Computed values

Calculations on a neutral Sn self-interstitial in trigonal ZrSn2S4Se2 in P3m1 (supercell of 36 atoms) with PBE+D3(BJ) yield a maximum host-atom displacement Δr_max of 0.342 Å.
With DFT-PBE, we obtain for neutral H in an interstitial position in hexagonal Zr2AlN in P63/mmc (supercell of 32 atoms) a maximum host-atom displacement Δr_max of 0.103 Å.
With PBE+D3(BJ), we obtain for a neutral vanadium self-interstitial in hexagonal MoVS4 in P-6m2 (supercell of 24 atoms) a maximum host-atom displacement Δr_max of 0.118 Å.
Calculations on a neutral Sb interstitial in GeSb2S4 in R3m (28-atom cell) with rev-vdW-DF2 yield a maximum host-atom displacement Δr_max of 1.101 Å.
Calculations on a neutral Rb self-interstitial in hexagonal RbBiTe2 in P63/mmc (supercell of 32 atoms) with DFT-PBEsol yield a maximum host-atom displacement Δr_max of 0.943 Å.
With DFT-r2SCAN, we obtain for a neutral Ti self-interstitial in trigonal TiNbAlC in P-3m1 (supercell of 32 atoms) a maximum host-atom displacement Δr_max of 1.729 Å.
With DFT-PBEsol, we obtain for a neutral O self-interstitial in tetragonal Hf2GeSiO8 in I-4m2 (supercell of 48 atoms) a maximum host-atom displacement Δr_max of 0.743 Å.
With DFT-PBE, we obtain for a neutral B interstitial in PtPdSi2 in Pmc21 (32-atom cell) a maximum host-atom displacement Δr_max of 1.000 Å.
With DFT-r2SCAN, we obtain for a neutral O interstitial in Sc2AlN3 in P21/m (24-atom cell) a maximum host-atom displacement Δr_max of 2.548 Å.
Calculations on neutral C in an interstitial position in hexagonal Ni2Al5 in P63/mmc (supercell of 28 atoms) with DFT-PBE yield a maximum host-atom displacement Δr_max of 0.128 Å.
Calculations on a neutral Y interstitial in Y2ScInN4 in R3m (32-atom cell) with DFT-PBEsol yield a maximum host-atom displacement Δr_max of 1.949 Å.
Calculations on a neutral C interstitial in Li in Im-3m (54-atom cell) with DFT-PBE yield a maximum host-atom displacement Δr_max of 0.788 Å.
Calculations on a neutral Zr interstitial in ZrO2 in P42/nmc (48-atom cell) with DFT-PBEsol yield a maximum host-atom displacement Δr_max of 0.166 Å.
Calculations on neutral O in an interstitial position in tetragonal Ge5SiN8 in I-4 (supercell of 28 atoms) with DFT-PBEsol yield a maximum host-atom displacement Δr_max of 0.604 Å.
Calculations on a neutral Nb self-interstitial in monoclinic YScNb2O8 in P2 (supercell of 24 atoms) with DFT-PBEsol yield a maximum host-atom displacement Δr_max of 0.260 Å.
Calculations on neutral H in an interstitial position in C49 hafnium digermanide (supercell of 30 atoms) with DFT-PBEsol yield a maximum host-atom displacement Δr_max of 0.169 Å.